DFT results

## rhombohedral Mg$_{4}$N$_{8}$Nb$_{3}$Ti [R$\bar{3}$m, #166]
r2SCAN results
interband ε2 (3 eV): 8.8
interband ε2 (5 eV): 4.8

## C15H18O5 [P21]
r2SCAN+rVV10 shifted to the HSE06 gap results
refractive index at long wavelengths: 1.75
electronic permittivity: 3.08
refractive index at 589 nm: 1.82
birefringence at long wavelengths: 0.437
birefringence at 589 nm: 0.552
Abbe number: 13

## Li4Pa3HfSe8 [R-3m]
r2SCAN results
states at Fermi level with spin-orbit coupling: 0.37 per eV per atom

## monoclinic BeH$_{3}$K [P2$_{1}$/c, #14]
r2SCAN results
mean Bader charge (K): 0.84 e
mean Bader charge (Be): 1.63 e
mean Bader charge (H): -0.82 e

## tetragonal Al$_{8}$Cr$_{4}$La [I4/mmm, #139]
r2SCAN results
nearest neighbours (Cr–Cr): 2.62 Å
nearest neighbours (Cr–Al): 2.64 Å
nearest neighbours (Al–Al): 2.71 Å
nearest neighbours (La–Al): 3.22 Å

## cubic Ag$_{2}$O$_{7}$Pt$_{2}$ [Fd$\bar{3}$m, #227]
r2SCAN results
elastic constant (C11): 286 GPa
elastic constant (C12): 132 GPa
elastic constant (C44): 86.6 GPa

## CaMgPd2Al2 [P-3m1]
r2SCAN results
plasma frequency: 6.04 eV
rms Fermi velocity: 8.11 ×10⁵ m/s
resistivity times mean free path: 11.6 ×10⁻¹⁶ Ω m²
lowest plasma frequency: 4.28 eV
highest plasma frequency: 6.75 eV
resistivity times mean free path along best axis: 9.68 ×10⁻¹⁶ Ω m²

## PdAuZnIn [F-43m]
r2SCAN results
unscreened plasma energy of free electrons: 8.49 eV
lowest plasmon: 11.14 eV
plasmonic quality −ε1/ε2 at 633 nm: 1.3
sunlight absorbed by an opaque piece: 24 %
daylight through a 10 nm film: 45 %
mean interband ε2 from 800 to 2500 nm: 4.7